Calculations on VPt$_{2}$S$_{6}$ (No. 164) with rev-vdW-DF2 yield an average DOS within approximately ±0.2 eV of the Fermi level of 0.290 states/eV per atom, a spin polarization near the Fermi level of 71.31 % and a maximum site-projected spin moment of 1.211 Bohr magnetons.
Calculations on VGa2 (P6222) with HSE12 yield an average DOS within approximately ±0.2 eV of the Fermi level of 0.332 states/eV per atom.
With r2SCAN+SOC, we obtain for CaLaInSn (Amm2) an average DOS within approximately ±0.2 eV of the Fermi level of 0.538 states/eV per atom and an average Fermi velocity of 3.257 10⁵ m/s.
Calculations on TiO (P-62m) (+1.5% biaxial strain in the (0001) plane) with r2SCAN yield an average DOS within approximately ±0.2 eV of the Fermi level of 0.117 states/eV per atom and a ⟨σ$_{∥}$⟩ (tension positive) of 6.628 GPa.
With optB88-vdW, we obtain for KCu$_{4}$S$_{3}$ (No. 123) (biaxial ε$_{∥}$ = -1%, (001) plane) an average DOS within approximately ±0.2 eV of the Fermi level of 0.464 states/eV per atom.
With rSCAN, we obtain for gamma-ZrH (P42/mmc) (+1.6% biaxial strain in the (001) plane, other dimensions held) (remark: doubtful) an average DOS within approximately ±0.2 eV of the Fermi level of 0.450 states/eV per atom and an average Fermi velocity of 3.363 10⁵ m/s.
With SCAN, we obtain for Zr$_{3}$Cu$_{4}$SiGe (No. 174) an average DOS within approximately ±0.2 eV of the Fermi level of 0.346 states/eV per atom.
Calculations on TiPt$_{2}$Al$_{4}$ (No. 166) with rSCAN yield an average DOS within approximately ±0.2 eV of the Fermi level of 0.507 states/eV per atom, a spin polarization near the Fermi level of 62.48 % and a maximum site-projected spin moment of 0.789 Bohr magnetons.